First-principles data

When HfTi2PdNi3P4 in Pm (at 8 GPa) is calculated with r2SCAN, the unit-cell edge length a is 6.052 Å, the b lattice parameter is 3.572 Å, the cell length c is 6.901 Å, the mass density is 7.577 g cm⁻³, the mean nearest-neighbour distance is 2.307 Å and the minimum first-shell coordination distance d_min of Ni is 2.196 Å. When stannite Cu2ZnSiTe4 in I-42m, #121 (-3% biaxial strain in the (110) plane) is calculated with HSE06, the unit-cell edge length a is 5.976 Å, the cell length c is 11.62 Å, the mass density is 5.859 g cm⁻³, the mean nearest-neighbour distance is 2.538 Å, the minimum first-shell coordination distance d_min of Te is 2.511 Å and the longest Te bond length in the first coordination shell is 2.688 Å. In experiments on unstrained Cu2ZnSiTe4 (stannite, I-42m), the density is 5.77 g/cm³ (300 K, X-ray). In experiments on unstrained Cu2ZnSiTe4 (tetragonal, I-42m), a = 5.972 Å.